r²SCAN+rVV10 predicts that the reaction O-H* + AlCl3 → O-AlCl2* + HCl (first ligand exchange) on hydroxylated anatase TiO2(001) with 4.7×10¹⁴ cm⁻² terminal OH groups (A = 1.28 nm² per surface cell) has a length of the new Al-O bond in the product of 1.73 Å.